DFT results

compound & space group & method & computed band gap [eV] \\
\hline
cesium potassium silver carbide Cs$_{2}$KAg$_{3}$C$_{6}$ & C2/m & DD-RSH-CAM & 4.85 \\